Calculated properties

## hexagonal silicon carbide (P63mc, no. 186), substitutional Fe on the Si site at the C core of the basal 30° Shockley partial dislocation, 4H polytype, Burgers vector 1/3⟨1-100⟩, line along ⟨11-20⟩, glide plane (0001), core structure: glide set, with its core atoms paired along the line, one defect per 12.3 Å of line
r2SCAN results
remark: an electronic state is unsure
shortest bond length of Fe at the dislocation core in the -1 charge state: 2.01 Å
net atomic charge of Fe at the dislocation core from Löwdin population analysis, charge state -1: 1.10 e
Hirshfeld μ(Fe), core site, charge state -1: 2.71 Bohr magnetons
lowest-energy site to core center distance (q = -1): 1.5 Å
ΔV/V (Voronoi) of its most favorable site in the clean core (q = -1): 11.6 %